Simulation summary

* 3C-SiC (space group F-43m), Mo_Si defect, defects of charge +2, ignoring scattering from mobile carriers: PBEsol (partly with r2SCAN force constants) + T-matrix and Boltzmann transport (remark: the same calculation in r2SCAN missed its lab check on dopants that give free carriers; the defect's scattering is probably a little low; may not be converged in the phonon mesh; from a small supercell, whose images affect the defect strongly) threshold defect concentration (lowering the lattice thermal conductivity at 300 K by 10%) 2.1e+18 cm⁻³, threshold defect concentration (lowering the lattice thermal conductivity at 300 K by 50%) 4.6e+19 cm⁻³